A neutral Sn vacancy defect in TiNbZnSn in Pmmm (32-atom supercell, referenced to the pure elements) was studied in HSE06 (remark: doubtful: it includes the strain energy of another functional's geometry), where its energy of formation equals 3.2 eV.
A (110) surface slab of LaYAgCu (thickness ≈ 8 Å) was studied in HSE06, where its calculated band-gap energy equals 0.0 eV.
Within GGA-PBEsol, La2Sc2Sb2P in I4/mmm is found to have a bulk modulus K of 68 GPa.
A neutral C vacancy defect (site 4 of 6) in TiHf4NbC6 in P3m1 (48 atoms/cell) was studied in GGA-PBEsol, where its electronic density of states near the Fermi level (within about 0.4 eV) equals 0.227 states/eV per atom.
Within HSE06, a (100)-oriented YbNi2Si2 surface in I4/mmm (7.8-Å-thick slab) (remark: doubtful) is found to have an electronic density of states near the Fermi level (within about 0.2 eV) of 0.341 states/eV per atom.
Al6Ge5 in R-3c was studied in HSE06, where its calculated maximum gap around the Fermi energy equals 0.832 eV and its calculated occupied-unoccupied gap equals 0.832 eV.
Within HSE06+D3, a nanosheet of HfTiS4 in C2/m (4 layers thick) is found to have an ionization energy of 6.6 eV.
Within BEEF-vdW, a Fe substitutional on Mn in Rb2MnSe2 in Ibam (substitution level 1/6) (remark: not the ground state) is found to have a total spin moment per cell of 29 μ_B and a maximum site-projected spin moment of 4.267 μ_B.
Within LDA, a Te substitutional on P in HfP2S6 in Fdd2 (substitution level 1/8) is found to have a total spin moment per cell of 0.997 μ_B and a maximum site-projected spin moment of 0.133 μ_B.
A Ga substitutional on Ge in Sr2GeAsSb in P-1 (substitution level 1/6) was studied in r²SCAN, where its electronic density of states near the Fermi level (within about 0.4 eV) equals 0.165 states/eV per atom.
Within r²SCAN, Co3PtPd in R3m is found to have a net spin moment of 1.3 μB/atom.
Within GGA-PBEsol, Ti2WRu in P4/mmm is found to have a bulk modulus K of 219 GPa.